Computed values

We ran r2SCAN on HSE06 geometries on the Hᵢ-N_O associate in ferroelectric orthorhombic hafnia (charge +1, spin 1/2, on the O site with 3 Hf at a mean 2.10 Å, about C1 symmetry, nucleus: O with 4 Hf at 2.12 to 2.31 Å, 2.56 Å from the atom with the most spin) (remark: this charge is never the stable one; the electron may be partly the host's own; in a test radical the isotropic part was over 25% off the all-electron value) and found that its ¹⁷O A_iso is -9.29 MHz and its uniaxial hyperfine constant b of the oxygen-17 nucleus (A∥ = a + 2b) is -5.75 MHz.